According to PBEsol ΔSCF on r²SCAN+rVV10 geometries, a surface Zn atom (bonded to 4 O; 1.3 Å below the adsorbate-free surface's top heavy atom; one of 2 alike) beside intact adsorbed N2H4 on hydroxylated wurtzite ZnO(0001), with 5.6 bridging OH per nm² (coverage 0.92 per nm²) (remark: the slab has an unscreened polarization field; the slab's own field lowers the top's lines by roughly 0.2 eV against the substrate's; a bond of the surface opens) has a XPS chemical shift of Zn 2p3/2 from the substrate component of 0.46 eV.
According to PBEsol ΔSCF on r²SCAN+rVV10 geometries, a Zn atom (bonded to 2 O of the surface) of the adsorbed product of the step O-H* + O-Zn(OH)* → (O)2Zn* + H2O (earlier: ZnMe2 binds at O-H and loses Me as CH4, then H2O replaces the grafted group's Me with OH, releasing CH4) on a-SiO₂ with OH coverage of 4.1 nm⁻² (coverage = 0.69/nm2) (remark: not checked against measurements; one small patch, and a learned potential made the glass; the surface is metastable, as it has a lower form; the product may have lower forms) has a core-level Zn 2p3/2 binding-energy shift (relative to Zn bonded to 2 C in gaseous ZnMe2) of 0.25 eV.
According to PBEsol ΔSCF on r²SCAN+rVV10 geometries, a surface Zn atom (bonded to 3 S, and to O of the adsorbate; 0.3 Å below the adsorbate-free surface's top heavy atom) beside intact adsorbed MeOH on bare zinc-blende ZnS(110) (coverage = 0.82/nm2) (remark: its lab check passed, but had no case like this) has a XPS chemical shift of Zn 2p3/2 from the substrate component of -0.15 eV.
According to r²SCAN ΔSCF on r²SCAN+rVV10 geometries, a Zn atom (in C2H5Zn; bonded to C, and to 3 Ta of the surface) of reacted ZnEt2 (split into C2H5Zn (on Ta) and C2H5 (on Ta)) on bare Ta(110) (coverage 0.81 per nm²) (remark: not checked against measurements; other products may be lower) has a work-function-corrected Zn 2p3/2 core-level shift relative to Zn bonded to 2 C in gaseous ZnEt2 (adsorbate-free surface Φ added) of -2.44 eV, an initial-state part of the Zn 2p3/2 shift (relative to Zn bonded to 2 C in gaseous ZnEt2, after adding the adsorbate-free surface's work function) of 0.89 eV and a final-state (screening) part of the Zn 2p3/2 shift (relative to Zn bonded to 2 C in gaseous ZnEt2, after adding the adsorbate-free surface's work function) of -3.33 eV.